DFT-r2SCAN predicts that Y3TiO6 in R3, no. 146 has a formation energy of -3.62 eV/atom.

PET-MAD-S 1.6 (machine-learned potential) predicts that Hf2NbB6 in P6/mmm, no. 191 has a formation energy of -1.01 eV/atom.

DFT-HSE06 predicts that Mg2CdHg2Te5 in C222, no. 21 has a formation energy of -0.64 eV/atom.

DFT (LDA) predicts that WRuB4 in P-6m2 (remark: doubtful: it includes the strain energy of another functional's geometry) has a formation energy of -0.36 eV/atom.

MACE-MPA-0 (machine-learned potential) gives LaCo2SiP in I4mm a formation energy of -0.89 eV/atom.

DFT-r2SCAN gives Cd4Al3GaBi4Te4 in R3m, no. 160 a formation energy of -0.28 eV/atom.

DFT-HSE06 gives CaMgAuIn in Cmc21, no. 36 (remark: doubtful: it includes the strain energy of another functional's geometry) a formation energy of -0.58 eV/atom.

r2SCAN+SOC predicts that HT-TiPtGe in Pnma (remark: doubtful: it includes the strain energy of another functional's geometry) has a formation energy of -0.83 eV/atom.

DFT-r2SCAN gives Ti12Zn3Sn in Im-3m, no. 229 a formation energy of -0.16 eV/atom.

vdW-DF3-opt1 predicts that Ti2SnS4Te2 in Cm, no. 8 has a formation energy of -0.88 eV/atom.

DFT (LDA) gives TiFeSi in Pnma (remark: doubtful: it includes the strain energy of another functional's geometry) a formation energy of -0.86 eV/atom.

PET-OMAD-S (machine-learned potential) gives ZrPtGe in Pnma, no. 62 a formation energy of -1.06 eV/atom.

DFT-PBEsol predicts that Sr4Hf2Ti2O11 in Pm, no. 6 has a formation energy of -3.17 eV/atom.

DFT-r2SCAN gives Mn2FeB2 in P4/mbm, no. 127 (remark: doubtful) a formation energy of -0.35 eV/atom.

MS-B86bl predicts that BaZnGe in P63/mmc, no. 194 (remark: doubtful: it includes the strain energy of another functional's geometry) has a formation energy of -0.49 eV/atom.

WC predicts that SnHg3Se4 in I-42m (remark: doubtful: it includes the strain energy of another functional's geometry) has a formation energy of -0.23 eV/atom.

DFT-PBEsol predicts that LaMnRuP2 in I-4m2, no. 119 has a formation energy of -1.03 eV/atom.

DFT-r2SCAN gives CoPdNi2 in I-4m2, no. 119 (remark: doubtful: it includes the strain energy of another functional's geometry) a formation energy of 0.05 eV/atom.

r2SCAN+rVV10 gives HfTiSe2Te2 in Cm, no. 8 (remark: doubtful: it includes the strain energy of another functional's geometry) a formation energy of -1.16 eV/atom.

DFT (LDA) predicts that Ag12InSn2 in I4/m, no. 87 (remark: doubtful: it includes the strain energy of another functional's geometry) has a formation energy of 0.01 eV/atom.

DFT-r2SCAN gives wurtzite-stannite Ag2HgGeS4 a formation energy of -0.30 eV/atom.

TM predicts that HfTiAuCu in P4mm, no. 99 (remark: doubtful: it includes the strain energy of another functional's geometry) has a formation energy of -0.30 eV/atom.

DFT-r2SCAN gives MnCr3Pt12 in Im-3m, no. 229 a formation energy of -0.38 eV/atom.

r2SCAN+SOC gives Ca2Pd6As3 in P-62m (remark: doubtful: it includes the strain energy of another functional's geometry) a formation energy of -0.77 eV/atom.